1. trigonal KMgBiI<sub>6</sub> (space group P312, #149), +0.5% (0001) biaxial strain: r2SCANh calculated E<sub>g</sub> 3.69 eV
2. orthorhombic Li<sub>5</sub>NI<sub>2</sub> (space group Immm, #71): r2SCAN conduction-band effective mass 0.44 m_e
3. GaAl4PAs4 (space group Imm2): PBEsol formation energy from the elements -0.43 eV/atom
4. orthorhombic InBSbAs (space group Pmm2, #25): r2SCAN+D4 density of electronic states g(E) within roughly 0.4 eV on either side of the Fermi level 0.150 states/eV per atom
5. tetragonal FeAgO<sub>4</sub> (space group I-4, #82): HSE06 net magnetization 0.17 μB/atom
6. Sn4Pb2STe5 (space group P3m1), +3% uniaxial strain along [11-20]: mBEEF E(ε) − E(0) -1.172 meV per atom, uniaxial stress (tension positive) 1.372 GPa
7. Si3C4 (space group C2/m), +1.5% shear strain between [100] and [010]: Tersoff (force field) E(ε) − E(0) 3.086 meV per atom, σ<sub>shear</sub> 6.121 GPa
8. YNi4SnAl2 (space group R-3m): r2SCAN density of electronic states g(E) within roughly 0.2 eV on either side of the Fermi level 0.630 states/eV per atom, modulus of rigidity (Hill average) 39.08 GPa, Hill-averaged Young's modulus 103.2 GPa, elastic stiffness constant C<sub>11</sub> 200.4 GPa, elastic stiffness constant C<sub>12</sub> 83.90 GPa, elastic stiffness constant C<sub>13</sub> 64.63 GPa
9. rhombohedral strontium hexafluoroplumbate(IV) (space group R-3, #148): PBEsol wavenumber of the lowest-lying optical phonon at the Brillouin zone centre (negative if imaginary) 77.34 1/cm
10. monoclinic Cu<sub>2</sub>ZnSiO<sub>4</sub> (space group C2/m, #12): r2SCAN formation energy from the elements -1.64 eV/atom
11. monoclinic Ca<sub>2</sub>AgBiTe<sub>4</sub> (space group P2/m, #10): AM05 volume 30.7 Å^3/atom
12. tetragonal ZnAl<sub>2</sub>SiN<sub>4</sub> (space group I-42m, #121), constrained to the ZnAl<sub>2</sub>GeN<sub>4</sub> lattice: optPBE-vdW elastic stiffness constant C<sub>33</sub> 253.9 GPa, elastic stiffness constant C<sub>44</sub> 161.7 GPa, Poisson's ratio ν<sub>H</sub> in the Hill approximation 0.198, longitudinal sound velocity v<sub>l</sub> (polycrystalline) 9.063 km s⁻¹, transverse wave speed c<sub>T</sub> in a polycrystalline solid 5.561 km s⁻¹, Θ<sub>D</sub> (elastic) 816.2 K